HgZnSiTe4 in I-4
functional: r²SCAN
ΔHf: -0.26 eV atom⁻¹

NaCrO2(SO4) in Ama2
functional: r2SCAN+U
ΔHf: -1.72 eV atom⁻¹

Mg2Ni3O8 in C2/m, nonmagnetic calculation
functional: r2SCAN+U
ΔHf: -1.29 eV atom⁻¹

cobalt orthogermanate in Fd-3m
functional: r2SCAN+U
ΔHf: -1.59 eV atom⁻¹